{"formula": "Bi2Ba2O2Te2S", "sg": "#12", "xc": "MS0", "remark": "doubtful: it includes the strain energy of another functional's geometry", "enthalpy of mixing ΔH_mix from the C2/m end members Ba2Bi2O2S3 and Ba2Bi2O2Te3 [meV/atom]": -9.239}
{"formula": "AlTe", "sg": "R-3m", "xc": "mTASK", "computed VBM–CBM gap [eV]": 2.19}
{"formula": "ordered GaSe0.5S0.5", "sg": "#160", "case": "under biaxial strain of +2% in the (0001) plane", "xc": "r2SCAN+D3(BJ)", "unit-cell parameter a [Å]": 3.739, "c-axis lattice parameter [Å]": 23.30, "density [g/cm³]": 4.423, "mean nearest-neighbour (NN) spacing [Å]": 2.410, "shortest Se nearest-neighbour distance [Å]": 2.450, "longest Se–X distance (X = first-shell neighbor) [Å]": 2.450}
{"formula": "ordered Ga0.5Al0.5Se", "sg": "#62", "xc": "PET-OMat-S (machine-learned potential)", "heat of formation [eV per atom]": -0.63}
{"formula": "In3Zr", "sg": "#139", "case": "under biaxial strain of +1.2% in the (001) plane", "xc": "MS-PBEl", "average volume per atom [A^3/atom]": 22.7}
{"formula": "ordered GaP0.2As0.4Sb0.4", "sg": "#44", "xc": "GGA-PBEsol", "average volume per atom [A^3/atom]": 24.3}
{"formula": "TlRb2I3", "sg": "#71", "xc": "HSE06 hybrid DFT", "remark": "without LO-TO splitting", "highest optical phonon frequency at Γ [cm-1]": 80}
{"formula": "SrYAl4", "sg": "I-4m2", "xc": "GGA-PBEsol", "electronic DOS in a window of about ±0.2 eV centered on the Fermi energy [states/eV per atom]": 0.648}
{"formula": "ordered Mg0.5Cd0.25Zn0.25O", "sg": "#115", "case": "under biaxial strain of +2% in the (001) plane", "xc": "MACE-MPA-0 (machine-learned potential)", "strain energy [meV/atom]": 2.797, "average in-plane stress (tensile positive) [GPa]": 1.636}
{"formula": "CuPdPtHf", "sg": "#119", "xc": "AM05", "average volume per atom [A^3/atom]": 15.0}
{"formula": "TiRh2Al3", "sg": "P4/mmm", "xc": "r2SCAN meta-GGA", "unit-cell parameter a [Å]": 2.942, "c-axis lattice parameter [Å]": 9.837, "density [g/cm³]": 6.525, "mean nearest-neighbour (NN) spacing [Å]": 2.611, "mean separation ⟨d⟩ between titanium and its 12 closest neighbors [Å]": 2.859}
{"formula": "InSBr", "sg": "#31", "xc": "rVV10", "heat of formation [eV per atom]": -0.83}
{"formula": "half-Heusler IrTiAs", "sg": "#216", "case": "under 8 GPa pressure", "xc": "HSE06 hybrid DFT", "remark": "without LO-TO splitting", "highest optical phonon frequency at Γ [cm-1]": 283}
{"formula": "HfZrS3Se", "sg": "Pm", "xc": "r2SCAN+D3(BJ)", "harmonic average of the effective mass of holes over crystal directions [m_e]": 0.758}
{"formula": "CoMn", "sg": "#51", "case": "under biaxial strain of +1% in the (001) plane", "xc": "optB88-vdW", "lowest q = 0 optical phonon frequency ν_opt (minus sign if imaginary) [cm-1]": 133.7}
{"formula": "SrSnSeO6", "sg": "P312", "case": "on the lattice of SrSnTeO6", "xc": "r2SCAN meta-GGA", "lowest q = 0 optical phonon frequency ν_opt (minus sign if imaginary) [cm-1]": 111.2, "average ε∞": 3.429, "polarization-averaged long-wavelength refractive index": 1.852, "refractive index difference ne − no": -0.223}